Simulation summary

We ran r2SCAN+rVV10 on AsKMoO6 [C2/c, monoclinic] and found that its magnetization M is 0.00 μ_B/atom. When Sc2ZnGa [Fm-3m] is calculated with DFT-PBE, the magnetization M is 0.00 μ_B/atom. When Eu2IrRh [Fm-3m, cubic] is calculated with DFT-r2SCAN, the magnetization M is 3.25 μ_B/atom. We ran DFT-PBE on Pd2V [Immm, orthorhombic] and found that its magnetization M is 0.00 μ_B/atom.